Calculated properties

the gas-phase reaction Ta(NtBu)Et3 → Ta(NtBu)HEt2 + C2H4 by r2SCAN-D4//PBE0-D3(BJ) (remark: not checked against measurements) → enthalpy of reaction at 298 K 128.3 kJ/mol
amorphous InGaZnO_x (In/Ga/Zn molar ratio 2/1/3), In atom (bonded to 6 O; 3.31 Å from the defect) at an O vacancy holding one H (charge +1; as H on metal; the missing O was bonded to 2 In and 1 Zn; nearest metals Zn at 1.8 Å, In at 2.0 Å, In at 2.3 Å, In at 3.3 Å and Zn at 3.5 Å) by DFT (r2SCAN) (remark: such values missed their lab check, which had only other elements; a learned potential made the glass) → C_Q (e²qQ/h) of ¹¹⁵In -211 MHz, quadrupolar asymmetry parameter η$_{Q}$ 0.76
amorphous In-Ga-Zn oxide (In:Ga:Zn = 5:1:6), O atom (bonded to 4 In and 1 Ga; to 3 In and 1 Ga without the defect; 3.37 Å from the defect) at interstitial H (charge -1; as H on metal; nearest metals Zn at 1.6 Å, In at 2.0 Å, Zn at 3.0 Å, Ga at 3.1 Å and Zn at 3.2 Å) by HSE06 on r2SCAN geometries (remark: such values missed their lab check; a learned potential made the glass; usually not the lowest form at this charge) → C_Q(¹⁷O) 3.21 MHz
otherwise hydrogen-terminated Si(110) surface, band of the Si-H stretch of SiH bonded to three Si (one mode per cell) at the reacting site after the step Si2H6(g) → Si2H5* + H* (at two bonded surface atoms (bare Si and bare Si)), 1.3 nm² cell by r2SCAN+rVV10 (remark: the product may have lower forms) → mean length of the bonds involved in the stretch 1.496 Å, interatomic force constant along the bond axis, from the Cartesian Hessian 15.7 eV/Å²
SiHCH2CHCH2* → SiCH2CHCH2* + H* on Co/Si-terminated CoSi(100) by optB88-vdW//rev-vdW-DF2 (remark: not checked against measurements) → reaction energy with each species adsorbed separately 0.23 eV
isolated system of one neutral zirconium atom and one neutral silver atom, lowest electronic state found, relative to the separate atoms by scalar-relativistic PBE0 (remark: not checked against measurements) → energy relative to the separated atoms at R = 1.3 Å 52.58 eV, energy relative to the separated atoms at R = 1.4 Å 34.08 eV, energy relative to the separated atoms at R = 1.5 Å 22.09 eV, energy relative to the separated atoms at R = 1.6 Å 14.24 eV, energy relative to the separated atoms at R = 1.8 Å 5.669 eV, energy relative to the separated atoms at R = 2 Å 1.634 eV
amorphous HfO$_{2}$ layer contacted on both sides by Ru(0001), O atom (bonded to 3 Hf at 2.02 to 2.15 Å; 1.6 Å from the defect's centre; 3.1 Å into the amorphous HfO2 from the electrode's outer plane) at an O vacancy (2.2 Å into the amorphous HfO2 from the electrode's outer plane) in a stack by r2SCAN ΔSCF (remark: atoms' shifts narrowly missed their lab check; one small model of the interface; the stack has a lower, rebuilt form; includes a wider rearrangement of the stack) → O 1s core-level shift relative to the same atom in the defect-free structure -0.31 eV
bare Cu(111), reaction SiPh(OMe)3 → C9H13O3Si* + H* (by C-H scission; SiPh(OMe)3 = trimethoxy(phenyl)silane), 1.48 nm² cell by optB88-vdW//r2SCAN+rVV10 (remark: r2SCAN+rVV10 missed its lab check on barriers) → barrier height measured from the adsorbed state 1.33 eV, ΔE‡ relative to the separated reactants 0.44 eV
amorphous InGaZnO$_{4}$ (a-InGaZnO$_{4}$), O atom (bonded to 2 Ga and 1 Zn at 1.79 to 1.96 Å), defect-free, quenched sample 1 by r2SCAN with semicore states (remark: such values missed their lab check; a learned potential made the glass) → C_Q(¹⁷O) 4.94 MHz
cubic diamond (C), substitutional Mg impurity, charge 0, spin 1, about C3v symmetry, nucleus: Mg with 12 C at 1.83 to 2.56 Å, part of the defect, 1.86 Å from the atom with the most spin by hybrid DFT (HSE06) (remark: the isotropic part lacks core polarization) → ²⁵Mg principal hyperfine coupling constant of smallest magnitude 8.72 MHz, ²⁵Mg principal hyperfine coupling constant of intermediate magnitude 8.72 MHz, principal value of A(²⁵Mg) with the greatest magnitude 20.2 MHz
amorphous InZnO_x (In/Zn = 1/2), O atom (bonded to 3 In and 1 Zn; to 2 In and 2 Zn without the defect; 3.84 Å from the defect) at an O vacancy holding one H (charge +1; as H on metal; the missing O was bonded to 1 In and 3 Zn; nearest metals Zn at 1.6 Å, Zn at 2.3 Å, In at 2.3 Å, Zn at 2.9 Å and Zn at 3.6 Å) by DFT (r2SCAN) (remark: such values missed their lab check; a learned potential made the glass; includes a lasting rearrangement of the glass) → C_Q(¹⁷O) 2.18 MHz, quadrupolar asymmetry parameter η$_{Q}$ 0.56
Cu$_{2}$O in its bulk form (Pn-3m), etch reaction 1/2 Cu2O(s) + Hacnac(g) → Cu(acnac)(g) + 0.5 H2O(g) (acnac = 4-iminopent-2-en-2-olate) by rev-vdW-DF2//r2SCAN+rVV10 (remark: only r2SCAN+rVV10 has a lab check's verdict) → overall energy of reaction per atom etched 1.58 eV
Pt(MeCp)Me3 adsorbed on hydroxylated α-Al2O3(0001), with 15.3 bridging OH per nm², coverage 0.73 per nm², intact by r2SCAN+rVV10 → adsorbate charge state from Bader charge analysis (net charge, electron gain negative) 0.00 e, change in vacuum level on adsorption 0.03 eV
decomposition of the NO adsorbate to N and O adatoms on molybdenum (110) by RPBE//rev-vdW-DF2 (remark: not checked against measurements) → reaction energy with each species adsorbed separately -3.12 eV
the reaction Al(CH3CH(CH2)CH3)3F* → Al(CH3CH(CH2)CH3)2F* + CH3CH(CH2)CH3* on Al/Rh-terminated RhAl(110) by harmonic transition-state theory on rev-vdW-DF2 (remark: this method missed its lab check on barriers) → log10 of the rate constant of the forward reaction in s⁻¹ at 200 °C 5.7, log10 of the rate constant of the forward reaction in s⁻¹ at 300 °C 7.1, log10 of the rate constant of the forward reaction in s⁻¹ at 400 °C 8.0, 300 °C reverse rate constant per site at unit coverages, log10(k/s⁻¹) 0.5
fluorinated ($\bar{1}$11)-oriented slab of monoclinic HfO$_{2}$ with 18.3 × 10¹⁴ fluorine atoms per cm², reaction Hf* + 4 F* + 2 NH3(g) → Hf vacancy + HfF4(NH3)2(g) at a top Hf atom (originally bonded to already come out onto the surface, 6.3 Å from its site, and has 6 F), in a rebuilt form of the surface, 1.31 nm² cell by ωB97M-V//r2SCAN+rVV10 (remark: not checked against measurements; the surface has many rebuilt forms, and lower ones may exist; the surface is metastable, as it has a lower form) → overall energy of reaction per atom etched 0.92 eV
amorphous In-Ga oxide (In:Ga = 1:2), O atom (bonded to 2 In and 1 Ga; 3.61 Å from the defect) at an O vacancy holding one H (charge -1; as H on metal; the missing O was bonded to 4 In; nearest metals In at 2.0 Å, In at 2.1 Å, In at 2.2 Å, In at 2.8 Å and Ga at 3.3 Å) by DFT (r2SCAN) (remark: not checked against measurements; a learned potential made the glass; metals trap two of the electrons, and in HSE06 such forms are almost never as stable as charge +1; without the cell's charged background, about 0.2 eV higher per unit of positive charge; with the core hole its sign may differ) → initial-state chemical shift of the O 1s binding energy from its mean in the defect-free film -0.56 eV, O 1s BE shift (initial state only, same atom, defective minus pristine) -0.30 eV
amorphous HfO$_{2}$ surface with an OH density of 6.7 nm⁻², reaction O-H* + Hf(OtBu)4 → O-Hf(OtBu)3* + tBuOH (Hf(OtBu)4 = tetrakis(tert-butoxo)hafnium) at a full inhibitor layer of aniline (bound by aniline + OH* → C6H6N* + H2O; 4.2 per nm²), less one molecule per cell,, 1.19 nm² cell, gas at 10 Pa by transition-state theory on ωB97M-V//r2SCAN+rVV10 (remark: not checked against measurements; a surface atom is drawn up, over an unknown barrier; an unconfirmed saddle; crowded by its periodic images; one patch of a glass that a learned potential made; with estimated vibrations) → Arrhenius activation energy of the reaction from the adsorbed state at 250 °C 1.53 eV, log10 of the first-order rate constant for reaction of the adsorbed species, in s⁻¹, at 250 °C -3.9
electron-impact ion-pair formation from gas-phase Zr(SH)$_{4}$ yielding Zr(SH)$_{3}$⁺ and SH⁻ by ωB97M-V//ωB97X-D3(BJ) (remark: not checked against measurements) → minimum energy thermochemically required for the reaction at 0 K 8.55 eV
h-BN-like bulk GaN (layers kept flat) with 12.5% of the cations replaced by Be and 4.17% of the N atoms removed for charge compensation, stress-free, one quasi-random Ga42Be6N46 cell by HSE06 on r2SCAN+rVV10 geometries (remark: this method missed its lab check) → calculated bandgap (counting any defect levels) 1.91 eV
acid dissociation [HfF(OH)$_{3}$(H$_{2}$O)$_{2}$] ⇌ [HfF(OH)$_{4}$(H$_{2}$O)]⁻ + H⁺ in water by DLPNO-CCSD(T)/CBS//B3LYP-D4 plus ωB97M-V/SMD solvation with no outer waters and a literature proton hydration energy (remark: the same calculation in ωB97M-V/SMD missed its lab check; the method's mean absolute error on like measurements is 4.4 log units) → pK_a at 25 °C 9.1
scission of surface-bound CH$_{2}$C(C)CC into surface-bound CH$_{2}$CCC and a carbon adatom on Ru(0001) by RPBE//rev-vdW-DF2 → energy barrier for the surface reaction from the adsorbed initial state 1.09 eV
TaN (P$\bar{6}$m2), Ag$_{\mathrm{i}}$ diffusion by DFT (r2SCAN) (remark: not checked against measurements; a lower, disordered structure isn't counted) → migration energy in the (001) plane 1.81 eV, upper bound on the 3D migration barrier 3.82 eV, solution energy at the highest saddle point, relative to bulk Ag 16.38 eV, energy of the true interstitial relative to the lowest-energy configuration, in which it occupies a host site 0.40 eV, interstitial migration energy E$_{m}$ along a path that never takes a substitutional site 2.74 eV
ZB InP, C replacing P next to a H interstitial defect, charge 0, C3v symmetry, local vibrational mode: the highest of 4, mainly a stretch of C-H by DFT (r2SCAN) → mode kinetic energy fraction on the defect H 0.93, mode kinetic energy fraction on the defect C 0.07, angle between ⟨111⟩ and the displacement of the defect H atom 0 degrees
m-phase HfO$_{2}$(010) film between TiN(001) contacts with 3.7 added oxygen atoms per square nanometer, added Ti atom (bonded to 6 O at 1.77 to 2.65 Å; 3.2 Å into the monoclinic HfO2(010) from the electrode's outer plane) at Ti on Hf's site (3.2 Å into the monoclinic HfO2(010) from the electrode's outer plane) in a stack by DFT (r2SCAN) (remark: one small model of the interface) → q$_{Bader}$(Ti) in the ground state 2.32 e, number of electrons gained by the core-ionized atom in bands within ~1 eV of E$_{F}$ 1.11
SiH$_{3}$F(ads) on Mo$_{5}$Si$_{3}$(110) with Si termination by RPBE//rev-vdW-DF2 (remark: the same calculation in rev-vdW-DF2 missed its lab check on binding energies) → adsorption Gibbs free energy ΔG$_{ads}$(T, p) at T = 200 °C and p = 10 Pa, harmonic approximation 0.57 eV, adsorption Gibbs free energy ΔG$_{ads}$(T, p) at T = 300 °C and p = 10 Pa, harmonic approximation 0.82 eV, adsorption Gibbs free energy ΔG$_{ads}$(T, p) at T = 400 °C and p = 10 Pa, harmonic approximation 1.06 eV
aqueous cleavage of the Si-O bond of SiH-O at a corner of the cage Si4O6, whose other corners bear H (a cluster model of hydrogen silsesquioxane) by HF, 3 further explicit waters, etchant at 1 mol/L, associative path by ωB97M-V/SMD//B3LYP-D4 (remark: this method missed its lab check; in ωB97M-V/SMD it lies below a neighboring minimum, so is no barrier from that side) → ΔG$_{TS2}$ (Si-O breaking + 2 H transfers, T = 25 °C, relative to the free reactants) 18.6 kJ/mol
hydrogenated amorphous silicon carbide (SiC:H) with 42% H (modelled as Si40C44H60), reaction Si-C + H2 → Si-H + H-C of one molecule with one Si-C bond, at one 1.88 Å bond picked as typical, with the attacked Si bonded to 1 H and 3 C, and the leaving C to 2 H and 2 Si at angles of 108°, 111° and 112° to the bond by transition-state theory on r2SCAN+rVV10 (remark: not checked against measurements; the glass is a bond-switching model; other bonds change too; no tunnelling or back reaction) → base-10 logarithm of the ZPE-inclusive rate prefactor in s⁻¹ at 25 °C 12.4, log10(k/s⁻¹) at 400 °C, with the molecule already next to the bond -7.2, log10(r/s⁻¹) for the per-bond rate r at 400 °C and an equilibrium gas pressure of 1 bar -14.3, base-10 logarithm of the ZPE-inclusive rate prefactor in s⁻¹ at 400 °C 12.0, log10(k/s⁻¹) at 900 °C, with the molecule already next to the bond 0.8, log10(r/s⁻¹) for the per-bond rate r at 900 °C and an equilibrium gas pressure of 1 bar -5.4
amorphous In-Zn oxide (In:Zn = 1:5), In atom (neighbours O at 2.11, 2.17, 2.23 and 2.30 Å; H at 1.74 Å; nearest metal Zn at 3.05 Å; 1.74 Å from the defect) at an O vacancy holding two H (charge 0; as two H on metals; the missing O was bonded to 3 In; nearest metals In at 2.0 Å, In at 2.3 Å, In at 2.8 Å, Zn at 3.5 Å and Zn at 3.6 Å) by r2SCAN ΔSCF (remark: not checked against measurements; a learned potential made the glass) → ΔE$_{B}$(In 3d) with respect to the pristine-film In average 0.16 eV
interstitial hydrogen near the interfaces of a Hf$_{0.5}$Zr$_{0.5}$O$_{2}$/SiO$_{2}$ bilayer dielectric on Si(001), 0.3 Å into the amorphous SiO2 from interface 4, the lower (001) face of Si against SiO2, bonded to 1 O at charge +1, bonded to 1 Si at charge -1 by hybrid DFT (HSE06) (remark: one site in one model; its depth differs with its charge; this method missed its lab check) → (+1/-1) charge transition level above the Si VBM 0.51 eV, energy from the +1/-1 defect level up to the conduction band minimum of silicon 0.62 eV, thermodynamic transition level ε(+1/-1) relative to the valence band maximum of amorphous Hf$_{0.5}$Zr$_{0.5}$O$_{2}$ 3.80 eV, energy from the +1/-1 transition level up to the amorphous Hf$_{0.5}$Zr$_{0.5}$O$_{2}$ CBM 1.51 eV, thermodynamic transition level ε(+1/-1) relative to the valence band maximum of amorphous SiO$_{2}$ 4.29 eV, energy from the +1/-1 transition level up to the amorphous SiO$_{2}$ CBM 3.19 eV
chlorine substituting for oxygen in amorphous indium gallium zinc oxide (In:Ga:Zn = 1:3:6), at an O site originally bonded to Ga at 1.83 Å, Zn at 2.04 Å, In at 2.13 Å by DD-PBE0 (remark: a learned potential made the glass; not checked against measurements; one site in one model) → (1+/1-) thermodynamic transition level below the conduction band edge -0.11 eV
zinc-blende GaP (F$\bar{4}$3m), P vacancy, charge +2, spin 1/2, about C3v symmetry, nucleus: P with 4 Ga at 2.31 to 2.39 Å, 2.31 Å from the atom with the most spin, mean of 3 alike by r2SCAN on HSE06 geometries (remark: this charge is never the stable one; the isotropic part lacks core polarization) → isotropic ³¹P hyperfine coupling constant 6.32 MHz, ³¹P anisotropic hyperfine coupling constant b (A∥ = a + 2b) 5.54 MHz